Simulation summary

AgAcPH [P4/nmm, No. 129] (shear strain of +2.4% between the [100] and [001] directions) was studied in SevenNet-0 (machine-learned potential), where its frequency of the lowest Γ-point optical mode (negative values denote imaginary frequencies) equals 55.83 cm-1.
Rb2SnMg2Te4 [C2/m, No. 12] was studied in r2SCAN meta-GGA, where its frequency of the lowest Γ-point optical mode (negative values denote imaginary frequencies) equals 19.36 cm-1.
Within DFT (PBEsol), Ag3NbS3Se [R3m, No. 160] is found to have a frequency of the lowest Γ-point optical mode (negative values denote imaginary frequencies) of 48.58 cm-1, an orientationally averaged electronic relative permittivity ε_r,∞ of 5.557, an average lattice thermal conductivity at room temperature of 3.359 W m-1 K-1, a phonon thermal conductivity κ_ph in the plane normal to c at room temperature of 3.264 W m-1 K-1, a κ_L along the c axis at room temperature of 3.551 W m-1 K-1 and an average lattice thermal conductivity of the isotopically pure crystal at room temperature of 3.373 W m-1 K-1.
wurtzite indium monoarsenide (under uniaxial strain of -1.6% in the [0001] direction) was studied in rev-vdW-DF2, where its frequency of the lowest Γ-point optical mode (negative values denote imaginary frequencies) equals 45.03 cm-1.